DFT results

At the DFT-PBEsol level, MgZr2Pt9 in P4/mmm, no. 123 ((110) plane strained biaxially by +1%) shows a volume per atom of 15.8 A^3/atom.